mixed F/Br-terminated 3C-SiC(111) (Si face, F:Br = 2:1, ε = +2.5%) was studied in HSE, where its electron affinity equals 5.80 eV.
Within HSE, the +2.6%-strained C-polar 3C-SiC(111) surface with an equimolar mixed termination of CN, H and SiH3 is found to have an electron affinity of 5.71 eV.
⅔ H + ⅓ OLi on diamond (111) was studied in VASP (HSE06), where its electron affinity equals -2.57 eV.
the Si(111) surface with 2/3 ML of H and 1/3 ML of I at a strain of +0.5% was studied in HSE, where its electron affinity equals 4.31 eV.